DFT results

HF-induced Zr–O bond scission in ZrF3-OSi(OH)3 (a cluster representing zirconium silicate) in water (3 additional explicit water molecules, 1 M etchant, pathway in which the metal first binds the incoming group) was studied in r²SCAN-D4/SMD//B3LYP-D4 (remark: this method missed its lab check; the change with temperature is unreliable; the metal has fewer neighbors than in many solids, so may react far more easily than its film; the metal may hold too few waters; ωB97M-V's barriers on metals are below measured ones; forms with a further bridge, which can be much lower, were left out), where its decadic logarithm of the Eyring–Polanyi rate per bond in s⁻¹ at 80 °C with etchant at 1 mol dm⁻³ equals 7.6. Within r²SCAN-D4/SMD//B3LYP-D4, Zr–N bond scission by HCl(aq) in the Zr(OH)3-NH2 cluster model of an oxidized Zr nitride surface (with 3 extra waters treated explicitly, 1 mol L⁻¹ preassembled etchant, metal first coordinates the incoming group) (remark: this method missed its lab check; the change with temperature is unreliable; the metal has fewer neighbors than in many solids, so may react far more easily than its film; the metal may hold too few waters; ωB97M-V's barriers on metals are below measured ones) is found to have a log10(k_Eyring/s⁻¹) per bond at 80 °C with 1 mol/L pre-associated etchant of 5.3.